crystal & symmetry & system & functional & remark & result \\
\hline
LaSeO3F & P21/m & (001) surface, 6.7 Å film & r2SCAN+D3(BJ)-ATM & - & surface energy 0.53 J/m2 \\
monoclinic SnSi$_{6}$ & C2/m & neutral Va$_{Sn}$, 42-atom cell & HSE06 & - & computed width of the largest electronic gap close to E$_{F}$ 0.326 eV; computed energy separation between the highest filled and lowest empty states 0.326 eV; cell spin magnetic moment 2 μB; maximum site-projected spin moment 0.288 μB \\
orthorhombic ZnAuCsTe$_{2}$ & Cmme & Hg$_{Au}$, 25% Hg & HSE06 & - & computed width of the largest electronic gap close to E$_{F}$ 1.123 eV; computed energy separation between the highest filled and lowest empty states 0.000 eV \\
orthorhombic Al$_{5}$Co$_{4}$Ir & Cmmm & neutral Va$_{Al}$ (next to 4 Co and 4 Ir), 40-atom cell, from the pure elements & PET-OMat-S (machine-learned potential) & - & formation enthalpy 2.55 eV \\
monoclinic GaCsSe$_{2}$ & C2/c & Cl$_{Se}$, 1 in 16 & HSE06 & - & computed width of the largest electronic gap close to E$_{F}$ 1.441 eV; computed energy separation between the highest filled and lowest empty states 1.354 eV; cell spin magnetic moment 1 μB; maximum site-projected spin moment 0.254 μB \\
monoclinic SnK$_{2}$RbSb$_{3}$ & Cm & (010)-oriented surface, 8.6 Å film & HISS+SOC & doubtful: it includes the strain energy of another functional's geometry & surface energy 0.37 J/m2 \\
cubic AlMn & Pm$\bar{3}$m & As$_{Al}$, 1 in 16 & r²SCAN & - & ΔE$_{sub}$ 1.29 eV \\
tetragonal CoIr$_{2}$Mn & P4/mmm & vanadium dopant on a Mn site, 1 in 8 & r²SCAN & doubtful: the cells may be in different spin or electronic states, so their differences needn't come from the stated change & ΔE$_{sub}$ -0.37 eV \\
orthorhombic BiInAg & Immm & - & GGA-PBEsol & - & lowest ω$_{opt}$(Γ) (< 0 if imaginary) 22.30 cm^-1 \\
cubic CoIrSc$_{2}$ & Fm$\bar{3}$m & (110)-oriented surface, 8.9 Å film & GGA-PBEsol & - & work function φ 4.07 eV \\
AuV$_{6}$ & - & (10$\bar{1}$0) surface slab, about 10 Å thick ({541} on the underlying cubic axes), with Mn for the outermost V & GGA-PBEsol & - & work function φ 4.59 eV \\
tetragonal RhYBC & P4/nmm & neutral Rh$_{i}$, 32-atom cell, from the pure elements & rMS-RPBEl & doubtful: it includes the strain energy of another functional's geometry & formation enthalpy 3.15 eV \\
hexagonal Fe$_{2}$Yb & P6$_{3}$/mmc & - & GGA-PBEsol & - & unit-cell parameter a 4.956 Å; c-axis length 8.089 Å \\
orthorhombic SnCa$_{2}$O$_{4}$ & Pbam & Ga$_{Sn}$, 1 in 8 & r²SCAN & - & ΔE$_{sub}$ 2.37 eV \\
trigonal Ti$_{2}$TaC$_{2}$Si & P$\bar{3}$m1 & neutral B$_{i}$, 48-atom cell & GGA-PBEsol & - & density of electronic states g(E) within roughly 0.4 eV on either side of the Fermi level 0.314 states/eV per atom \\
monoclinic YClBr$_{2}$ & C2/m & 2D sheet, 1 layer & rVV10 & - & electron affinity 3.61 eV \\